{"compound": "bare α-Al2O3(0001)", "system": "ordered monolayer of the amine C18H39N (R-NH2 → RNH2*, R = octadecyl), 5.11 molecules per nm², 1 per cell", "method": "r²SCAN+rVV10 on rev-vdW-DF2 geometries", "remark": "this kind of calculation missed its lab check; such changes were mostly too negative", "change in work function on coating (the step in the vacuum level, with no band bending) [eV]": -3.66}
{"compound": "beta-brass (CuZn)", "space_group": "Pm-3m", "method": "PBEsol + Boltzmann transport", "remark": "the same calculation in r2SCAN missed its lab check", "electron mean free path at 295 K, as ρλ over the phonon-limited resistivity [nm]": 16.9, "current-weighted electron mean free path at 295 K [nm]": 17.8}
{"compound": "gaseous LuBr3", "system": "name: lutetium tribromide", "method": "ωB97X-D3(BJ)", "Hirshfeld charge on the Lu atom [e]": 0.75, "Hirshfeld charge on each Br atom [e]": -0.25}
{"compound": "Cu2O(100) with 5.6 bridging OH per nm² (a model of copper's native oxide)", "system": "reaction [C4H9S]* + MoCl5 → Cl* + [C4H9S]MoCl4 at a full inhibitor layer of butanethiol (bound by BuSH + OH* → C4H9S* + H2O; 5.6 per nm²), less one molecule per cell,, 1.43 nm² cell", "method": "r²SCAN+rVV10", "remark": "not checked against measurements", "reaction energy (from the separated reactants to the separated products) [eV]": 0.08}
{"compound": "amorphous SiO2 with 4.1 Si-CH3 per nm²", "system": "Hf atom (bonded to 4 I, and to 2 O of the surface) of intact adsorbed HfI4, coverage 0.69 per nm²", "method": "r²SCAN ΔSCF on r²SCAN+rVV10 geometries", "remark": "not checked against measurements; one small patch, and a learned potential made the glass; at best metastable, as a reacted form is lower; less sure for a transition metal in a compound", "core-level Hf 4f7/2 binding-energy shift (relative to Hf bonded to 4 I in gaseous HfI4) [eV]": -1.50, "initial-state part of the Hf 4f7/2 shift (relative to Hf bonded to 4 I in gaseous HfI4) [eV]": -0.87, "final-state (screening) part of the Hf 4f7/2 shift (relative to Hf bonded to 4 I in gaseous HfI4) [eV]": -0.63}
{"compound": "Sb-for-S substitution in a freestanding 1T-phase HfS2 monolayer", "method": "HSE06", "remark": "not checked against measurements", "formation energy when neutral (from solid Sb and α-S) [eV]": 3.56}
{"compound": "gas-phase dissociation SnH3Me⁻ → SnH2Me + H⁻", "method": "ωB97M-V//ωB97X-D3(BJ)", "remark": "not checked against measurements; the ion is at best metastable", "dissociation energy at 0 K [eV]": 1.83}
{"compound": "Si–O bond cleavage in Si(OH)F2-OSiH3 (a cluster model of SiO2) by F⁻ in aqueous solution", "system": "1 further explicit water, etchant at 1 mol/L, associative path", "method": "ωB97M-V/C-PCM//B3LYP-D4", "remark": "this method missed its lab check; the change with temperature is unreliable; with so few waters the separated reactants lie too high, so the etchant seems too reactive", "log10 of the Eyring rate per bond in s⁻¹ (80 °C, 1 mol/L of etchant)": 1.1}